Computed values

CsPd2Se3 (R-3m, no. 166) by r2SCAN+rVV10 => energy of formation -0.7 eV/atom
PdGeS (R3) by r2SCAN => static permittivity 30
ScPd3H (Pm-3m, no. 221) by anisotropic Eliashberg theory in PBEsol => superconducting temperature by anisotropic Eliashberg theory 0.0 K
CuHS (Pnma) by r2SCAN+D4 => volume 13 Å³/atom
MgMnSeS (Pmm2, no. 25) by r2SCAN => energy of formation -1.3 eV/atom
Bi2ICl (C2/m) by HSE06 => calculated least direct gap 1.00 eV
Sr2CuNS (P4/mmm) by r2SCAN => volume 20 Å³/atom
hexagonal perovskite CsMgCl3 by r2SCAN => net moment 0.0 μB/atom
RbBa2LuS4 (Cmmm, no. 65) by HSE06 => calculated band gap 3.1 eV
ScRhGe2 (Pbam, no. 55), wavelength: 800, thickness: 10 by r2SCAN, from the optical spectrum => plasma energy of the free electrons 1.73 eV
SrZn2As2 (P-3m1, no. 164), temperature: 300, grain: 50 by Boltzmann equation in PET-MAD, on a structure that the potential relaxed and DFT didn't => mean lattice thermal conductivity at 300 K by the Boltzmann equation in a learned potential 4.71 W/(m K), lattice thermal conductivity in its best direction at 300 K by the Boltzmann equation in a learned potential 5.23 W/(m K), lattice thermal conductivity in its worst direction at 300 K by the Boltzmann equation in a learned potential 3.68 W/(m K), ratio of the best direction's lattice thermal conductivity to the worst's at 300 K by the Boltzmann equation in a learned potential 1.42, mean lattice thermal conductivity with one isotope of each element at 300 K by the Boltzmann equation in a learned potential 4.75 W/(m K), mean width of the phonons, as a share of their frequency, at 300 K by the Boltzmann equation in a learned potential 2.4 %
Ni2F5 (Cmmm, no. 65) by r2SCAN+U => largest atomic moment 1.43 μB, magnetisation 0.00 T, size of the spin polarisation at Fermi level 0.0 %, lead of parallel spins over the best other order -10 meV per magnetic atom
TlHCO2 (Pnna) by r2SCAN => net moment 0.0 μB/atom
TiPdSb (F-43m, no. 216), compare: mixture by LDA against the same mixture => energy in LDA above the mixture of its competing phases 99 meV per atom
PbBrCl (Pnma, no. 62) by rev-vdW-DF2 => energy of formation -1.1 eV/atom
shandite-type Ni3In2Se2, compare: mixture by LDA => volume in LDA 16.04 Å³ per atom, formation energy in LDA -0.365 eV per atom